| formula | system | functional | remark | ⁹¹Zr quadrupole coupling constant C<sub>Q</sub> [MHz] | quadrupolar asymmetry parameter η<sub>Q</sub> | atomic spin population (Voronoi partitioning) [electrons] | s-orbital spin population in the atom's PAW sphere [electrons] | site-projected net spin of p character (PAW sphere) [electrons] | d-orbital spin population in the atom's PAW sphere [electrons] |
|---|---|---|---|---|---|---|---|---|---|
| baddeleyite (zirconium oxide) | defect pair of substitutional La on the Zr site and substitutional Ti on the Zr site, charge 0, spin 1/2, about C1 symmetry, nucleus: Zr with 7 O at 2.02 to 2.36 Å, 2.18 Å from the atom with the most spin | hybrid DFT (HSE06) | a lower, rearranged state exists | -41.2 | 0.25 | -0.016 | -0.003 | -0.001 | -0.012 |